First-principles data

gaseous In(SiCl3)Cl2⁻, doublet, anion of: dichloro(trichlorosilyl)indium
functional: ωB97X-D3(BJ)
In–Si distance: 2.608 Å
distance from central In to ligand Cl: 2.423 Å
angle between two In–Cl bonds: 106 °
chlorine–indium–silicon angle: 106 °